Simulation summary

crystal & case & theory & remark & result \\
\hline
CH3C(O)CHCHCHCHCH adsorbed on the Mo(110) surface & - & RPBE//rev-vdW-DF2 & the same calculation in rev-vdW-DF2 missed its lab check & formation energy relative to CH4(g), H2O(g) and H2(g) 6.86 eV \\
interstitial Na atom in organosilicate glass (SiCOH) with CH3:Si = 1:1 & in charge state +1, mean value across supercells & PBEsol on r2SCAN geometries & not checked against measurements; the glass is a bond-switching model & effective migration barrier over 10 Å, measured from the lowest site 0.76 eV \\